r²SCAN+rVV10 predicts that PbV2O6 (lead(II) metavanadate) (C2/m) has an average Bader charge of Pb of 1.55 e, an average Bader charge of V of 2.29 e and an average Bader charge of O of -1.02 e.
r²SCAN predicts that Sc3Ru4Ga (P4/mmm) has an average Bader charge of Sc of 1.48 e, an average Bader charge of Ru of -1.20 e and an average Bader charge of Ga of 0.37 e.
r²SCAN predicts that Ba3In2 (P43212) has an average Bader charge of Ba of 1.03 e and an average Bader charge of In of -1.54 e.
r²SCAN predicts that ZrTiCN (R3m) has an average Bader charge of Zr of 2.01 e, an average Bader charge of Ti of 1.84 e, an average Bader charge of C of -2.02 e and an average Bader charge of N of -1.83 e.
r²SCAN predicts that DyIrGe (Pnma) has an average Bader charge of Dy of 1.61 e, an average Bader charge of Ir of -1.40 e and an average Bader charge of Ge of -0.21 e.
r²SCAN+rVV10 gives PdAlTe4 (C2/m) an average Bader charge of Pd of -0.13 e, an average Bader charge of Al of 1.89 e and an average Bader charge of Te of -0.44 e.
r²SCAN predicts that VMoIrPt (Pmmm) has an average Bader charge of V of 1.19 e, an average Bader charge of Mo of 0.76 e, an average Bader charge of Ir of -0.90 e and an average Bader charge of Pt of -1.04 e.
r²SCAN gives V2Al5 (P4/mbm) an average Bader charge of V of 0.32 e and an average Bader charge of Al of -0.13 e.
r²SCAN predicts that BaCu2Al (P63/mmc) has an average Bader charge of Ba of 1.16 e, an average Bader charge of Cu of -1.08 e and an average Bader charge of Al of 0.99 e.
r²SCAN predicts that La3AuGe (P-1) has an average Bader charge of La of 1.08 e, an average Bader charge of Au of -1.56 e and an average Bader charge of Ge of -1.68 e.
r²SCAN gives CaMgPdAg (F-43m) an average Bader charge of Ca of 1.34 e, an average Bader charge of Mg of 1.47 e, an average Bader charge of Pd of -1.63 e and an average Bader charge of Ag of -1.18 e.
r²SCAN+rVV10 gives RbNpSnTe3 (P21/m) an average Bader charge of Rb of 0.80 e, an average Bader charge of Np of 1.66 e, an average Bader charge of Sn of 0.49 e and an average Bader charge of Te of -0.98 e.